Relaxed structures from a DFT study of atomic Ta adsorbed on Si-terminated TaSi2(10-12) precovered with 3.9 Cl per nm²

They can include metastable forms and reference structures, such as a clean host or a free molecule. Learned potentials proposed many of the starting structures, and made any amorphous part.

A slab (Cl6Si60Ta28), relaxed in rev-vdW-DF2 with the first 45 atoms held:
94
Lattice="14.3049 0 0 -4.6427 10.6756 0 0 0 22.5" pbc="T T F"
Si 10.787 1.638 6
Si 6.519 2.264 6.038
Si -0.298 5.197 6
Si 9.74 5.822 6.038
Si 2.923 8.755 6
Si -1.344 9.381 6.038
Si 13.721 0.529 6.488
Si 2.636 4.087 6.488
Si 5.857 7.646 6.488
Ta 8.317 0.564 6.88
Si 4.068 1.101 6.86
Ta 11.538 4.123 6.88
Si 7.289 4.66 6.86
Ta 0.454 7.681 6.88
Si 10.509 8.218 6.86
Ta 0.257 3.004 7.31
Ta 3.478 6.563 7.31
Ta 6.698 10.121 7.31
Ta 1.67 0.107 7.74
Ta 4.891 3.665 7.74
Ta 8.112 7.224 7.74
Si 9.069 3.049 7.759
Si -2.015 6.607 7.759
Si 1.205 10.166 7.759
Si 12.182 1.921 8.132
Si 1.098 5.48 8.132
Si 4.319 9.038 8.132
Si 6.761 2.045 8.581
Si 2.493 2.671 8.62
Si 9.981 5.604 8.581
Si 5.714 6.229 8.62
Si -1.103 9.162 8.581
Si 8.935 9.788 8.62
Si 9.695 0.936 9.069
Si -1.389 4.494 9.069
Si 1.831 8.053 9.069
Si 0.042 1.508 9.442
Si 3.263 5.067 9.442
Si 6.483 8.625 9.442
Ta 4.291 0.971 9.461
Ta 7.512 4.53 9.461
Ta 10.733 8.088 9.461
Ta 10.536 3.411 9.891
Ta -0.548 6.97 9.891
Ta 2.672 10.528 9.891
Ta 11.957 0.534 10.296
Si 5.049 3.439 10.322
Ta 0.864 4.044 10.27
Si 8.28 7.008 10.324
Ta 4.088 7.647 10.292
Si -2.801 10.556 10.326
Si 8.181 2.324 10.702
Si 11.385 5.874 10.695
Si 0.32 9.422 10.718
Si 4.922 10.215 11.131
Si 2.693 2.434 11.223
Si 12.751 3.077 11.17
Si 5.902 6.015 11.244
Si 1.707 6.652 11.191
Si 9.108 9.566 11.258
Si 8.886 4.914 11.742
Si -2.195 8.457 11.737
Si 5.671 1.342 11.754
Si -0.781 5.374 11.926
Ta 0.257 1.426 11.992
Ta 3.504 4.995 11.987
Ta 6.698 8.545 11.985
Si 10.42 1.896 12.178
Si 2.559 8.976 12.188
Ta 3.31 0.236 12.444
Ta 6.534 3.806 12.416
Ta 9.77 7.364 12.438
Ta 7.945 0.828 12.813
Ta 0.028 7.879 12.846
Si 12.173 0.349 12.928
Si 1.119 3.941 12.883
Ta 11.156 4.461 12.861
Si 4.363 7.473 12.916
Si 4.178 2.822 13.129
Si -3.664 9.93 13.149
Si 7.42 6.384 13.151
Si 8.843 3.128 13.492
Si 0.976 10.201 13.489
Si -1.238 2.847 13.633
Si 1.896 6.185 13.704
Si -2.295 6.83 13.679
Si 5.189 9.914 13.732
Ta -0.426 5.325 14.378
Cl 3.336 1.59 14.766
Cl 6.548 5.139 14.752
Cl 9.727 8.79 14.794
Cl 6.733 0.429 15.142
Cl 9.878 4.056 15.188
Cl 5.537 9.49 15.786

A slab (Cl6Si60Ta28), relaxed in rev-vdW-DF2 with the first 45 atoms held:
94
Lattice="14.3049 0 0 -4.6427 10.6756 0 0 0 22.5" pbc="T T F"
Si 10.787 1.638 6
Si 6.519 2.264 6.038
Si -0.298 5.197 6
Si 9.74 5.822 6.038
Si 2.923 8.755 6
Si -1.344 9.381 6.038
Si 13.721 0.529 6.488
Si 2.636 4.087 6.488
Si 5.857 7.646 6.488
Ta 8.317 0.564 6.88
Si 4.068 1.101 6.86
Ta 11.538 4.123 6.88
Si 7.289 4.66 6.86
Ta 0.454 7.681 6.88
Si 10.509 8.218 6.86
Ta 0.257 3.004 7.31
Ta 3.478 6.563 7.31
Ta 6.698 10.121 7.31
Ta 1.67 0.107 7.74
Ta 4.891 3.665 7.74
Ta 8.112 7.224 7.74
Si 9.069 3.049 7.759
Si -2.015 6.607 7.759
Si 1.205 10.166 7.759
Si 12.182 1.921 8.132
Si 1.098 5.48 8.132
Si 4.319 9.038 8.132
Si 6.761 2.045 8.581
Si 2.493 2.671 8.62
Si 9.981 5.604 8.581
Si 5.714 6.229 8.62
Si -1.103 9.162 8.581
Si 8.935 9.788 8.62
Si 9.695 0.936 9.069
Si -1.389 4.494 9.069
Si 1.831 8.053 9.069
Si 0.042 1.508 9.442
Si 3.263 5.067 9.442
Si 6.483 8.625 9.442
Ta 4.291 0.971 9.461
Ta 7.512 4.53 9.461
Ta 10.733 8.088 9.461
Ta 10.536 3.411 9.891
Ta -0.548 6.97 9.891
Ta 2.672 10.528 9.891
Ta 11.954 0.515 10.289
Si 5.056 3.455 10.311
Ta 0.867 4.065 10.28
Si 8.254 7.002 10.296
Ta 4.077 7.626 10.287
Si -2.818 10.554 10.314
Si 8.177 2.323 10.705
Si 11.409 5.871 10.683
Si 0.317 9.432 10.704
Si 12.785 3.061 11.129
Si 1.689 6.618 11.141
Si 4.911 10.214 11.163
Si 2.658 2.444 11.252
Si 5.954 6.053 11.269
Si 9.149 9.587 11.252
Si 5.672 1.368 11.734
Si 8.871 4.94 11.735
Si -2.18 8.463 11.693
Ta 0.258 1.381 12.029
Ta 3.498 4.981 12.012
Ta 6.715 8.531 11.993
Si 2.561 8.996 12.149
Si 10.34 1.898 12.187
Si -0.688 5.439 12.175
Ta 3.298 0.235 12.403
Ta 6.529 3.841 12.394
Ta 9.766 7.34 12.368
Ta 11.162 4.386 12.807
Ta 0.055 7.958 12.846
Si 12.187 0.49 12.928
Ta 7.918 0.855 12.85
Si 1.076 3.838 12.914
Si 4.35 7.367 12.933
Si 4.201 2.798 13.138
Si 7.406 6.306 13.327
Si -3.56 9.815 13.33
Si 8.775 3.203 13.541
Si -2.301 6.703 13.512
Si 0.964 10.252 13.471
Si 1.775 6.217 13.551
Si 4.957 9.688 13.577
Si -1.211 2.879 13.733
Ta 8.45 9.068 14.089
Cl 3.296 1.577 14.745
Cl 6.653 0.529 15.142
Cl 9.992 4.038 15.147
Cl -1.213 7.686 15.141
Cl -0.855 2.424 15.775
Cl 7.883 8.687 16.29

A slab (Cl6Si60Ta28), relaxed in rev-vdW-DF2 with the first 45 atoms held:
94
Lattice="14.3049 0 0 -4.6427 10.6756 0 0 0 22.5" pbc="T T F"
Si 10.787 1.638 6
Si 6.519 2.264 6.038
Si -0.298 5.197 6
Si 9.74 5.822 6.038
Si 2.923 8.755 6
Si -1.344 9.381 6.038
Si 13.721 0.529 6.488
Si 2.636 4.087 6.488
Si 5.857 7.646 6.488
Ta 8.317 0.564 6.88
Si 4.068 1.101 6.86
Ta 11.538 4.123 6.88
Si 7.289 4.66 6.86
Ta 0.454 7.681 6.88
Si 10.509 8.218 6.86
Ta 0.257 3.004 7.31
Ta 3.478 6.563 7.31
Ta 6.698 10.121 7.31
Ta 1.67 0.107 7.74
Ta 4.891 3.665 7.74
Ta 8.112 7.224 7.74
Si 9.069 3.049 7.759
Si -2.015 6.607 7.759
Si 1.205 10.166 7.759
Si 12.182 1.921 8.132
Si 1.098 5.48 8.132
Si 4.319 9.038 8.132
Si 6.761 2.045 8.581
Si 2.493 2.671 8.62
Si 9.981 5.604 8.581
Si 5.714 6.229 8.62
Si -1.103 9.162 8.581
Si 8.935 9.788 8.62
Si 9.695 0.936 9.069
Si -1.389 4.494 9.069
Si 1.831 8.053 9.069
Si 0.042 1.508 9.442
Si 3.263 5.067 9.442
Si 6.483 8.625 9.442
Ta 4.291 0.971 9.461
Ta 7.512 4.53 9.461
Ta 10.733 8.088 9.461
Ta 10.536 3.411 9.891
Ta -0.548 6.97 9.891
Ta 2.672 10.528 9.891
Ta 11.953 0.514 10.313
Si 5.057 3.454 10.318
Ta 0.871 4.071 10.282
Si 8.255 7.003 10.292
Ta 4.071 7.616 10.275
Si -2.807 10.563 10.308
Si 8.191 2.318 10.716
Si 11.413 5.868 10.689
Si 0.3 9.44 10.697
Si 12.779 3.067 11.127
Si 1.685 6.623 11.129
Si 9.183 9.619 11.214
Si 4.912 10.198 11.178
Si 2.686 2.46 11.253
Si 5.932 6.052 11.303
Si 8.881 4.944 11.739
Si 5.661 1.362 11.756
Si -2.229 8.505 11.765
Ta 0.299 1.431 11.989
Ta 3.484 4.99 12.01
Ta 6.728 8.508 11.974
Si 2.522 8.994 12.129
Si 10.401 1.855 12.21
Si -0.704 5.436 12.193
Ta 3.275 0.247 12.428
Ta 6.539 3.829 12.399
Ta 9.723 7.371 12.374
Ta 11.167 4.373 12.807
Ta 0.056 7.944 12.803
Ta 7.929 0.836 12.857
Si 1.09 3.897 12.899
Si 4.259 7.396 12.914
Si 12.328 0.373 12.967
Si 4.203 2.82 13.154
Si -3.813 9.84 13.339
Si 7.39 6.283 13.418
Si 8.796 3.182 13.521
Si -2.321 6.712 13.514
Si 0.952 10.235 13.475
Si 5.03 9.672 13.615
Si -1.214 2.828 13.719
Si 1.828 6.248 13.721
Ta 8.177 8.731 14.151
Cl 3.274 1.58 14.743
Cl 6.662 0.498 15.145
Cl 9.992 4.038 15.147
Cl -1.162 7.623 15.132
Cl -0.843 2.422 15.773
Cl 2.185 5.868 15.775

A slab (Cl6Si60Ta27), relaxed in rev-vdW-DF2 with the first 45 atoms held:
93
Lattice="14.3049 0 0 -4.6427 10.6756 0 0 0 22.5" pbc="T T F"
Si 10.787 1.638 6
Si 6.519 2.264 6.038
Si -0.298 5.197 6
Si 9.74 5.822 6.038
Si 2.923 8.755 6
Si -1.344 9.381 6.038
Si 13.721 0.529 6.488
Si 2.636 4.087 6.488
Si 5.857 7.646 6.488
Ta 8.317 0.564 6.88
Si 4.068 1.101 6.86
Ta 11.538 4.123 6.88
Si 7.289 4.66 6.86
Ta 0.454 7.681 6.88
Si 10.509 8.218 6.86
Ta 0.257 3.004 7.31
Ta 3.478 6.563 7.31
Ta 6.698 10.121 7.31
Ta 1.67 0.107 7.74
Ta 4.891 3.665 7.74
Ta 8.112 7.224 7.74
Si 9.069 3.049 7.759
Si -2.015 6.607 7.759
Si 1.205 10.166 7.759
Si 12.182 1.921 8.132
Si 1.098 5.48 8.132
Si 4.319 9.038 8.132
Si 6.761 2.045 8.581
Si 2.493 2.671 8.62
Si 9.981 5.604 8.581
Si 5.714 6.229 8.62
Si -1.103 9.162 8.581
Si 8.935 9.788 8.62
Si 9.695 0.936 9.069
Si -1.389 4.494 9.069
Si 1.831 8.053 9.069
Si 0.042 1.508 9.442
Si 3.263 5.067 9.442
Si 6.483 8.625 9.442
Ta 4.291 0.971 9.461
Ta 7.512 4.53 9.461
Ta 10.733 8.088 9.461
Ta 10.536 3.411 9.891
Ta -0.548 6.97 9.891
Ta 2.672 10.528 9.891
Ta 11.95 0.522 10.292
Si 5.052 3.454 10.31
Ta 0.87 4.081 10.286
Si 8.264 6.999 10.296
Ta 4.085 7.629 10.287
Si -2.823 10.553 10.308
Si 8.188 2.315 10.707
Si 11.398 5.885 10.699
Si 0.311 9.442 10.697
Si 12.781 3.07 11.139
Si 1.692 6.636 11.137
Si 4.921 10.179 11.143
Si 9.138 9.588 11.236
Si 2.664 2.454 11.261
Si 5.923 6.038 11.251
Si 8.885 4.939 11.726
Si -2.214 8.497 11.737
Si 5.652 1.356 11.75
Ta 0.269 1.401 12.008
Ta 3.484 4.989 12.004
Ta 6.738 8.51 12.016
Si 10.403 1.884 12.201
Si -0.714 5.439 12.198
Si 2.553 8.995 12.172
Ta 3.285 0.243 12.401
Ta 6.54 3.818 12.378
Ta 9.729 7.376 12.376
Ta 7.918 0.855 12.849
Ta 11.156 4.392 12.809
Ta 0.064 7.94 12.806
Si 12.232 0.339 12.918
Si 1.089 3.901 12.902
Si 4.331 7.404 12.934
Si 4.196 2.818 13.148
Si 7.34 6.237 13.248
Si -3.796 9.793 13.253
Si 8.788 3.199 13.522
Si -2.321 6.739 13.524
Si 5.066 9.831 13.546
Si 0.946 10.232 13.48
Si 13.045 2.797 13.722
Si 1.888 6.292 13.731
Cl 3.267 1.579 14.726
Cl 6.648 0.527 15.131
Cl -1.127 7.603 15.139
Cl 9.979 4.045 15.15
Cl -0.905 2.407 15.768
Cl 2.234 5.897 15.779
